Simulation summary

In2Al4N5As (Cm) by HSE06 -> calculated electronic band gap 0.0 eV